Computed values

At the r2SCAN level, c-indium sesquioxide shows a nearest-neighbor O–In distance of 2.14 Å, a radial force constant of the shortest O–In pair of 6.1 eV/Å², a d(O–In) for the 2nd closest In atom of 2.19 Å, a k_stretch(O–In) for the 2nd closest In atom to O of 4.3 eV/Å², a d(O–In) for the 3rd nearest In atom of 2.21 Å and an O–In stretching force constant for the 3rd nearest In atom of 3.6 eV/Å².